With r2SCAN-D4//ωB97X-D3(BJ), we obtain for gaseous BaCl (name: barium monochloride) (remark: not checked against measurements) an ionisation energy (vertical) of 4.91 eV, a first adiabatic ionization energy of 4.90 eV, a vertical electron affinity of 0.76 eV, an adiabatic electron affinity E_ea of 0.82 eV and a VDE (anion) of 0.81 eV.

With CCSD(T)//ωB97X-D3(BJ), we obtain for gaseous SiHMe(OEt) (name: ethoxohydrido(methyl)silicon) (remark: not checked against measurements) an ionisation energy (vertical) of 7.49 eV, a first adiabatic ionization energy of 6.35 eV, a vertical electron affinity of 0.40 eV, an adiabatic electron affinity E_ea of 1.10 eV and a VDE (anion) of 1.82 eV.

With r2SCAN-D4//ωB97X-D3(BJ), we obtain for gaseous Zr(OMe)4(CO) (name: carbonyltetramethoxozirconium) (remark: not checked against measurements) an ionisation energy (vertical) of 8.49 eV, a first adiabatic ionization energy of 8.26 eV, an adiabatic electron affinity E_ea of 0.71 eV and a VDE (anion) of 1.69 eV.

With PBE0-D3(BJ)//ωB97X-D3(BJ), we obtain for gaseous SiCl2(NH2)2 (name: diaminodichlorosilane) (remark: not checked against measurements) an ionisation energy (vertical) of 9.95 eV and a first adiabatic ionization energy of 9.19 eV.

With PBE0-D3(BJ)//ωB97X-D3(BJ), we obtain for gaseous PhOMe (name: anisole) an ionisation energy (vertical) of 8.23 eV and a first adiabatic ionization energy of 8.02 eV.

With ωB97M-V//ωB97X-D3(BJ), we obtain for gaseous NEtMe (name: ethylmethylaminyl radical) (remark: not checked against measurements) an ionisation energy (vertical) of 9.26 eV, an adiabatic ionization energy (AIE) including structural rearrangement of the cation of 5.19 eV, a vertical electron affinity of 0.36 eV and a VDE (anion) of 0.63 eV.

Calculations on gaseous MoEt (name: ethylmolybdenum) with CCSD(T)//ωB97X-D3(BJ) (remark: not checked against measurements) yield an ionisation energy (vertical) of 7.18 eV, an adiabatic ionization energy (AIE) including structural rearrangement of the cation of 6.65 eV, a vertical electron affinity of 0.60 eV, an adiabatic electron affinity E_ea of 0.63 eV and a VDE (anion) of 0.61 eV.

With CCSD(T)//ωB97X-D3(BJ), we obtain for gaseous VO(OH)3 (name: trihydroxooxovanadium) (remark: not checked against measurements; spin-contaminated) an ionisation energy (vertical) of 11.48 eV.

Calculations on gaseous ReO3H (name: hydridotrioxorhenium) with CCSD(T)//ωB97X-D3(BJ) (remark: not checked against measurements) yield an ionisation energy (vertical) of 12.50 eV, an adiabatic ionization energy (AIE) including structural rearrangement of the cation of 9.89 eV, a vertical electron affinity of 1.17 eV, an adiabatic electron affinity E_ea of 1.62 eV and a VDE (anion) of 1.84 eV.

Calculations on gaseous MgCp2 (name: bis(cyclopentadienyl)magnesium) with ωB97M-V//ωB97X-D3(BJ) (remark: not checked against measurements) yield an ionisation energy (vertical) of 8.25 eV and a first adiabatic ionization energy of 8.00 eV.

Calculations on gaseous CaBr2 (name: calcium dibromide) with ωB97M-V//ωB97X-D3(BJ) (remark: not checked against measurements) yield an ionisation energy (vertical) of 10.12 eV, a first adiabatic ionization energy of 9.16 eV, a vertical electron affinity of 0.82 eV, an adiabatic electron affinity E_ea of 1.02 eV and a VDE (anion) of 1.25 eV.

Calculations on gaseous Co(acac) (name: (acetylacetonato)cobalt) with PBE0-D3(BJ)//ωB97X-D3(BJ) (remark: not checked against measurements) yield an ionisation energy (vertical) of 6.62 eV, a first adiabatic ionization energy of 6.45 eV, a vertical electron affinity of 0.38 eV and an adiabatic electron affinity E_ea of 0.46 eV.

Calculations on gaseous ZnMe(CF3) (name: methyl(trifluoromethyl)zinc) with B2GP-PLYP-D3(BJ)//ωB97X-D3(BJ) yield an ionisation energy (vertical) of 10.46 eV.

Calculations on gaseous GeMe3(O2CH) (name: (formato)trimethylgermane) with r2SCAN-D4//ωB97X-D3(BJ) (remark: not checked against measurements) yield an ionisation energy (vertical) of 9.66 eV and a first adiabatic ionization energy of 8.90 eV.

With B2GP-PLYP-D3(BJ)//ωB97X-D3(BJ), we obtain for gaseous Al(OMe)3 (name: trimethoxoaluminium) (remark: not checked against measurements) an ionisation energy (vertical) of 10.28 eV and an adiabatic ionization energy (AIE) including structural rearrangement of the cation of 8.98 eV.

Calculations on gaseous FeCp (name: (cyclopentadienyl)iron) with ωB97M-V//ωB97X-D3(BJ) (remark: a ground state's spin is unsure) yield an ionisation energy (vertical) of 6.65 eV and a first adiabatic ionization energy of 6.49 eV.

With B2GP-PLYP-D3(BJ)//ωB97X-D3(BJ), we obtain for gaseous Hf(NMe2)3(OMe) (name: tris(dimethylamido)(methoxo)hafnium) (remark: not checked against measurements) an ionisation energy (vertical) of 7.72 eV and a first adiabatic ionization energy of 6.97 eV.

With ωB97M-V//ωB97X-D3(BJ), we obtain for gaseous NbF4(NHMe) (name: tetrafluoro(methylamido)niobium) (remark: not checked against measurements) an ionisation energy (vertical) of 10.38 eV, a vertical electron affinity of 1.05 eV, an adiabatic electron affinity E_ea of 1.68 eV and a VDE (anion) of 2.22 eV.

Calculations on gaseous Fe(OH) (name: hydroxoiron) with PBE0-D3(BJ)//ωB97X-D3(BJ) (remark: not checked against measurements; a ground state's spin is unsure) yield an ionisation energy (vertical) of 7.72 eV, a first adiabatic ionization energy of 7.60 eV, a vertical electron affinity of 1.01 eV and an adiabatic electron affinity E_ea of 1.09 eV.

Calculations on gaseous AlMe3(NMe3) (name: trimethyl(trimethylamine)aluminium) with B2GP-PLYP-D3(BJ)//ωB97X-D3(BJ) (remark: not checked against measurements) yield an ionisation energy (vertical) of 8.80 eV and a first adiabatic ionization energy of 7.75 eV.

With PBE0-D3(BJ)//ωB97X-D3(BJ), we obtain for gaseous ZnMe(hfac) (name: (hexafluoroacetylacetonato)(methyl)zinc) (remark: not checked against measurements) an ionisation energy (vertical) of 9.92 eV, a first adiabatic ionization energy of 9.49 eV, a vertical electron affinity of 1.32 eV, an adiabatic electron affinity E_ea of 1.82 eV and a VDE (anion) of 2.27 eV.

With B2GP-PLYP-D3(BJ)//ωB97X-D3(BJ), we obtain for gaseous GaMe2(NEtMe) (name: (ethylmethylamido)dimethylgallium) an ionisation energy (vertical) of 7.83 eV.

With PBE0-D3(BJ)//ωB97X-D3(BJ), we obtain for gaseous SnHMe2 (name: hydridodimethyltin) (remark: not checked against measurements) an ionisation energy (vertical) of 7.51 eV, a first adiabatic ionization energy of 6.67 eV, a vertical electron affinity of 0.89 eV, an adiabatic electron affinity E_ea of 1.53 eV and a VDE (anion) of 1.93 eV.

With r2SCAN-D4//ωB97X-D3(BJ), we obtain for gaseous Ge(OH)(OtBu) (name: (tert-butoxo)(hydroxo)germanium) (remark: not checked against measurements) an ionisation energy (vertical) of 9.04 eV, a first adiabatic ionization energy of 8.71 eV, an adiabatic electron affinity E_ea of 0.28 eV and a VDE (anion) of 0.70 eV.

With B2GP-PLYP-D3(BJ)//ωB97X-D3(BJ), we obtain for gaseous AlH(NH3) (name: amminehydridoaluminium) (remark: not checked against measurements) an ionisation energy (vertical) of 6.73 eV and a first adiabatic ionization energy of 6.42 eV.

Calculations on gaseous ReOCl2 (name: dichlorooxorhenium) with B2GP-PLYP-D3(BJ)//ωB97X-D3(BJ) (remark: not checked against measurements) yield an ionisation energy (vertical) of 9.16 eV, a vertical electron affinity of 1.76 eV, an adiabatic electron affinity E_ea of 1.91 eV and a VDE (anion) of 2.01 eV.

With B2GP-PLYP-D3(BJ)//ωB97X-D3(BJ), we obtain for gaseous Ir(SiH3)(CO)3 (name: tricarbonyl(silyl)iridium) (remark: not checked against measurements) an ionisation energy (vertical) of 8.92 eV, a first adiabatic ionization energy of 8.39 eV, a vertical electron affinity of 1.45 eV, an adiabatic electron affinity E_ea of 2.04 eV and a VDE (anion) of 2.64 eV.

With PBE0-D3(BJ)//ωB97X-D3(BJ), we obtain for gaseous Cu(hfac)(vtms) (name: (hexafluoroacetylacetonato)(vinyltrimethylsilane)copper) (remark: not checked against measurements; the double hybrid and the other functionals disagree) an ionisation energy (vertical) of 8.67 eV and a first adiabatic ionization energy of 8.11 eV.

Calculations on gaseous YCl3(OH2) (name: aquatrichloroyttrium) with ωB97M-V//ωB97X-D3(BJ) (remark: not checked against measurements) yield an ionisation energy (vertical) of 11.10 eV, a first adiabatic ionization energy of 10.03 eV, a vertical electron affinity of 0.41 eV, an adiabatic electron affinity E_ea of 0.73 eV and a VDE (anion) of 1.36 eV.

With r2SCAN-D4//ωB97X-D3(BJ), we obtain for gaseous MgEt(OH) (name: ethyl(hydroxo)magnesium) (remark: not checked against measurements) an ionisation energy (vertical) of 8.64 eV, a first adiabatic ionization energy of 7.97 eV, an adiabatic electron affinity E_ea of 0.34 eV and a VDE (anion) of 0.75 eV.

Calculations on gaseous Fe(CO) (name: carbonyliron) with r2SCAN-D4//ωB97X-D3(BJ) (remark: not checked against measurements; a ground state's spin is unsure; the neutral has a lower form) yield an ionisation energy (vertical) of 6.99 eV, a vertical electron affinity of 0.74 eV and an adiabatic electron affinity E_ea of 0.89 eV.

Calculations on gaseous As(OH)3 (name: trihydroxyarsine) with B2GP-PLYP-D3(BJ)//ωB97X-D3(BJ) (remark: not checked against measurements) yield an ionisation energy (vertical) of 10.73 eV, a first adiabatic ionization energy of 9.76 eV, an adiabatic electron affinity (AEA) with the anion as a loose complex of fragments of 0.40 eV and an anion VDE (anion is a weakly bound complex of fragments) of 1.44 eV.